Q: What does r²SCAN+rVV10 shifted to the HSE06 gap give for SnTl2K2Br6 in C2/m?
A: The refractive index extrapolated to infinite wavelength is 2.01, the high-frequency relative permittivity is 4.05, the 589 nm refractive index is 2.12, the birefringence Δn at long wavelengths is 0.080, the 589 nm birefringence is 0.127 and the Abbe number Vd is 11.

Task: estimate the r²SCAN+rVV10 shifted to the HSE06 gap result for C3H2F3N in P212121.
Answer: refractive index extrapolated to infinite wavelength 1.48, high-frequency relative permittivity 2.20, 589 nm refractive index 1.49, birefringence Δn at long wavelengths 0.141, 589 nm birefringence 0.148 and Abbe number Vd 65

Task: estimate the r²SCAN shifted to the HSE06 gap result for Mo4GdNa5O16 in I41/a.
Answer: refractive index extrapolated to infinite wavelength 1.90, high-frequency relative permittivity 3.62, 589 nm refractive index 1.95, birefringence Δn at long wavelengths 0.003, 589 nm birefringence 0.004 and Abbe number Vd 30

Task: estimate the r²SCAN+rVV10 shifted to the HSE06 gap result for LiSrSeCl in R-3m.
Answer: refractive index extrapolated to infinite wavelength 1.94, high-frequency relative permittivity 3.76, 589 nm refractive index 2.00, birefringence Δn at long wavelengths 0.026, 589 nm birefringence 0.031 and Abbe number Vd 22

Q: What does r²SCAN+rVV10 shifted to the HSE06 gap give for ZrNaCs2Br6 in Fm-3m?
A: The refractive index extrapolated to infinite wavelength is 1.84, the high-frequency relative permittivity is 3.38, the 589 nm refractive index is 1.71, the photon energy hν at the 1 per micron onset of direct absorption is 1.62 eV, the calculated absorption edge offset above Eg is 0.18 eV and the photon energy hν at the 10 per micron onset of direct absorption is 1.67 eV.

Q: What does r²SCAN+rVV10 shifted to the HSE06 gap give for ordered AgTe0.5S1.5 in Cmc21?
A: The refractive index extrapolated to infinite wavelength is 2.64, the high-frequency relative permittivity is 6.97, the 589 nm refractive index is 2.95, the birefringence Δn at long wavelengths is 0.246, the 589 nm birefringence is 0.364 and the photon energy hν at the 1 per micron onset of direct absorption is 2.65 eV.

Task: estimate the r²SCAN+U shifted to the HSE06 gap result for CoCr2Ti3P6O24 in P1.
Answer: refractive index extrapolated to infinite wavelength 1.85, high-frequency relative permittivity 3.44, 589 nm refractive index 1.83, birefringence Δn at long wavelengths 0.075, 589 nm birefringence 0.254 and photon energy hν at the 1 per micron onset of direct absorption 1.89 eV

Task: estimate the r²SCAN shifted to the HSE06 gap result for Cr4InAgS8 in F-43m.
Answer: refractive index extrapolated to infinite wavelength 2.89, high-frequency relative permittivity 8.36, 589 nm refractive index 3.46, photon energy hν at the 1 per micron onset of direct absorption 2.04 eV, calculated absorption edge offset above Eg 0.75 eV and photon energy hν at the 10 per micron onset of direct absorption 2.34 eV

Q: What does r²SCAN shifted to the HSE06 gap give for NpAg2CaS4 in I-4m2?
A: The refractive index extrapolated to infinite wavelength is 3.11, the high-frequency relative permittivity is 9.70, the 589 nm refractive index is 2.75, the birefringence Δn at long wavelengths is 0.329, the 589 nm birefringence is 0.006 and the photon energy hν at the 1 per micron onset of direct absorption is 0.62 eV.

Task: estimate the r²SCAN shifted to the HSE06 gap result for Li2BaS2 in I4/mmm.
Answer: refractive index extrapolated to infinite wavelength 2.14, high-frequency relative permittivity 4.56, 589 nm refractive index 2.22, birefringence Δn at long wavelengths 0.005, 589 nm birefringence 0.010 and Abbe number Vd 18

Task: estimate the r²SCAN shifted to the HSE06 gap result for MgBa3Ge2O8 in P-3m1.
Answer: refractive index extrapolated to infinite wavelength 1.82, high-frequency relative permittivity 3.33, 589 nm refractive index 1.85, birefringence Δn at long wavelengths 0.049, 589 nm birefringence 0.051 and Abbe number Vd 49

Task: estimate the r²SCAN+rVV10 shifted to the HSE06 gap result for C5H4MnN2O5 in P21.
Answer: refractive index extrapolated to infinite wavelength 1.73, high-frequency relative permittivity 2.99, 589 nm refractive index 1.77, birefringence Δn at long wavelengths 0.286, 589 nm birefringence 0.316 and Abbe number Vd 22

Q: What does r²SCAN shifted to the HSE06 gap give for K2B2Se3O10 in Pnma?
A: The refractive index extrapolated to infinite wavelength is 1.67, the high-frequency relative permittivity is 2.80, the 589 nm refractive index is 1.70, the birefringence Δn at long wavelengths is 0.054, the 589 nm birefringence is 0.060 and the Abbe number Vd is 42.

Task: estimate the r²SCAN shifted to the HSE06 gap result for Li5NaF6 in C2/m.
Answer: refractive index extrapolated to infinite wavelength 1.37, high-frequency relative permittivity 1.88, 589 nm refractive index 1.38, birefringence Δn at long wavelengths 0.001, 589 nm birefringence 0.001 and Abbe number Vd 130

Task: estimate the r²SCAN shifted to the HSE06 gap result for VNiNa2S4 in P-1.
Answer: refractive index extrapolated to infinite wavelength 2.35, high-frequency relative permittivity 5.53, 589 nm refractive index 2.59, birefringence Δn at long wavelengths 0.462, 589 nm birefringence 0.629 and photon energy hν at the 1 per micron onset of direct absorption 2.30 eV

Q: What does r²SCAN shifted to the HSE06 gap give for PdHo2BaO5 in P4/mbm?
A: The refractive index extrapolated to infinite wavelength is 2.15, the high-frequency relative permittivity is 4.60, the 589 nm refractive index is 2.20, the birefringence Δn at long wavelengths is 0.088, the 589 nm birefringence is 0.107 and the Abbe number Vd is 29.

Q: What does r²SCAN shifted to the HSE06 gap+SOC give for thorium oxide telluride (ThOTe) in P4/nmm?
A: The refractive index extrapolated to infinite wavelength is 2.83, the high-frequency relative permittivity is 8.00, the 589 nm refractive index is 3.16, the birefringence Δn at long wavelengths is 0.358, the 589 nm birefringence is 0.473 and the photon energy hν at the 1 per micron onset of direct absorption is 1.45 eV.

Q: What does r²SCAN shifted to the HSE06 gap give for InCu3O6 in Cmmm?
A: The refractive index extrapolated to infinite wavelength is 3.06, the high-frequency relative permittivity is 9.38, the 589 nm refractive index is 3.92, the birefringence Δn at long wavelengths is 0.278, the 589 nm birefringence is 0.282 and the photon energy hν at the 1 per micron onset of direct absorption is 1.92 eV.

Task: estimate the r²SCAN+U+rVV10 shifted to the HSE06 gap result for O1-nickel(IV) oxide in P-3m1.
Answer: refractive index extrapolated to infinite wavelength 2.98, high-frequency relative permittivity 8.89, 589 nm refractive index 3.38, birefringence Δn at long wavelengths 0.667, 589 nm birefringence 0.823 and photon energy hν at the 1 per micron onset of direct absorption 2.73 eV

Q: What does r²SCAN shifted to the HSE06 gap give for RuKRb2F6 in C2/m?
A: The refractive index extrapolated to infinite wavelength is 1.49, the high-frequency relative permittivity is 2.23, the 589 nm refractive index is 1.50, the birefringence Δn at long wavelengths is 0.012, the 589 nm birefringence is 0.013 and the photon energy hν at the 1 per micron onset of direct absorption is 7.15 eV.

Task: estimate the r²SCAN+rVV10 shifted to the HSE06 gap result for C2H8CaN8O6 in C2/c.
Answer: refractive index extrapolated to infinite wavelength 1.73, high-frequency relative permittivity 2.99, 589 nm refractive index 1.77, birefringence Δn at long wavelengths 0.244, 589 nm birefringence 0.271 and Abbe number Vd 24

Q: What does r²SCAN+rVV10 shifted to the HSE06 gap give for NpCuRbSe3 in Cmcm?
A: The refractive index extrapolated to infinite wavelength is 2.53, the high-frequency relative permittivity is 6.41, the 589 nm refractive index is 3.10, the birefringence Δn at long wavelengths is 0.399, the 589 nm birefringence is 1.142 and the photon energy hν at the 1 per micron onset of direct absorption is 2.10 eV.

Q: What does r²SCAN+rVV10 shifted to the HSE06 gap give for SnYbBr4 in P2/m?
A: The refractive index extrapolated to infinite wavelength is 2.06, the high-frequency relative permittivity is 4.24, the 589 nm refractive index is 2.22, the birefringence Δn at long wavelengths is 0.167, the 589 nm birefringence is 0.275 and the photon energy hν at the 1 per micron onset of direct absorption is 2.29 eV.

Measurements on MgNa2SiO4 (isometric) find a refractive index of 1.523 (at 589 nm).
Task: estimate the r²SCAN shifted to the HSE06 gap result for MgNa2SiO4 in Pna21.
Answer: refractive index extrapolated to infinite wavelength 1.53, high-frequency relative permittivity 2.35, 589 nm refractive index 1.55, birefringence Δn at long wavelengths 0.007, 589 nm birefringence 0.007 and Abbe number Vd 59

Task: estimate the r²SCAN shifted to the HSE06 gap result for Ca6NiN5 in P63/mcm.
Answer: refractive index extrapolated to infinite wavelength 2.45, high-frequency relative permittivity 6.03, 589 nm refractive index 2.82, birefringence Δn at long wavelengths 0.399, 589 nm birefringence 1.250 and photon energy hν at the 1 per micron onset of direct absorption 1.49 eV

Q: What does r²SCAN shifted to the HSE06 gap give for Ca6N3ICl2 in P-3m1?
A: The refractive index extrapolated to infinite wavelength is 2.11, the high-frequency relative permittivity is 4.44, the 589 nm refractive index is 2.19, the birefringence Δn at long wavelengths is 0.024, the 589 nm birefringence is 0.025 and the Abbe number Vd is 16.

Q: What does r²SCAN+rVV10 shifted to the HSE06 gap give for RuK2Br2Cl4 in Fmmm?
A: The refractive index extrapolated to infinite wavelength is 2.03, the high-frequency relative permittivity is 4.13, the 589 nm refractive index is 2.21, the birefringence Δn at long wavelengths is 0.156, the 589 nm birefringence is 0.282 and the photon energy hν at the 1 per micron onset of direct absorption is 2.78 eV.

Q: What does r²SCAN shifted to the HSE06 gap give for NaCeO5As in C2/c?
A: The refractive index extrapolated to infinite wavelength is 1.80, the high-frequency relative permittivity is 3.24, the 589 nm refractive index is 1.84, the birefringence Δn at long wavelengths is 0.170, the 589 nm birefringence is 0.188 and the Abbe number Vd is 28.

Q: What does r²SCAN shifted to the HSE06 gap give for Cu2EuSrS2F2 in P4mm?
A: The refractive index extrapolated to infinite wavelength is 2.23, the high-frequency relative permittivity is 4.95, the 589 nm refractive index is 2.34, the birefringence Δn at long wavelengths is 0.121, the 589 nm birefringence is 0.165 and the photon energy hν at the 1 per micron onset of direct absorption is 2.76 eV.

Task: estimate the r²SCAN+rVV10 shifted to the HSE06 gap result for YSeBr in Pmmn.
Answer: refractive index extrapolated to infinite wavelength 2.21, high-frequency relative permittivity 4.86, 589 nm refractive index 2.32, birefringence Δn at long wavelengths 0.174, 589 nm birefringence 0.239 and Abbe number Vd 14

Task: estimate the r²SCAN+rVV10 shifted to the HSE06 gap result for wurtz-stannite GaCd2AgSe4.
Answer: refractive index extrapolated to infinite wavelength 2.55, high-frequency relative permittivity 6.50, 589 nm refractive index 2.77, birefringence Δn at long wavelengths 0.021, 589 nm birefringence 0.072 and photon energy hν at the 1 per micron onset of direct absorption 1.63 eV

Q: What does r²SCAN+rVV10 shifted to the HSE06 gap give for InPdRbCl6 in P312?
A: The refractive index extrapolated to infinite wavelength is 1.77, the high-frequency relative permittivity is 3.13, the 589 nm refractive index is 1.82, the birefringence Δn at long wavelengths is 0.039, the 589 nm birefringence is 0.052 and the Abbe number Vd is 18.